At the RPBE on rescaled r2SCAN geometries level, a free-standing 1.12 nm thick (10-10) film of MoP [P-6m2] (8 atomic layers, unlike faces with the top one P-terminated, with 9.7 F atoms/nm² adsorbed in an ordered layer on the top face, 300 K, current along [1-210]) (remark: not checked against measurements) shows a G_ball/W of 7.85 G₀/nm, a ballistic conductance per unit area of 0.539 ×10¹⁵ S/m², a Sharvin conductance per unit area relative to the bulk value of 0.892, a conductivity relative to bulk at the same constant relaxation time of 0.626 and a G_bal/G_bal,clean along the same crystal direction of 0.962. According to PBEsol on rescaled r2SCAN geometries, a free-standing 0.64 nm thick (100) film of TiN [Fm-3m] (3 atomic layers, with 5.6 O atoms/nm² adsorbed in an ordered layer on the top face, 300 K, current along [001]) (remark: not checked against measurements; partly reconstructed from the ideal cut) has a ballistic-limit G/W (chemical potential shift Δμ = -0.2 eV) of 5.36 G₀/nm, a ballistic-limit G/W (chemical potential shift Δμ = -0.1 eV) of 5.86 G₀/nm, a ballistic-limit G/W (chemical potential shift Δμ = +0.1 eV) of 5.94 G₀/nm and a ballistic-limit G/W (chemical potential shift Δμ = +0.2 eV) of 6.07 G₀/nm. At the RPBE on rescaled r2SCAN geometries level, a self-supporting film (orientation (100), thickness 1.24 nm) of CoSi2 [Fm-3m, no. 225] (9 atomic layers, both faces Si-terminated, with 7.1 Cl atoms/nm² adsorbed in an ordered layer on the top face, 300 K, current along [001]) (remark: not checked against measurements) shows a ballistic-limit G/W (chemical potential shift Δμ = -0.2 eV) of 12.7 G₀/nm, a ballistic-limit G/W (chemical potential shift Δμ = -0.1 eV) of 12.4 G₀/nm, a ballistic-limit G/W (chemical potential shift Δμ = +0.1 eV) of 11.7 G₀/nm and a ballistic-limit G/W (chemical potential shift Δμ = +0.2 eV) of 10.7 G₀/nm. According to DFT-r2SCAN, a self-supporting film (orientation (110), thickness 0.68 nm) of MoSi2 [I4/mmm, no. 139] (3 atomic layers, with 5.6 F atoms/nm² adsorbed in an ordered layer on the top face, 300 K, current along [1-10]) (remark: not checked against measurements) has a ballistic-limit G/W (chemical potential shift Δμ = -0.2 eV) of 6.36 G₀/nm, a ballistic-limit G/W (chemical potential shift Δμ = -0.1 eV) of 5.19 G₀/nm, a ballistic-limit G/W (chemical potential shift Δμ = +0.1 eV) of 3.85 G₀/nm and a ballistic-limit G/W (chemical potential shift Δμ = +0.2 eV) of 4.10 G₀/nm.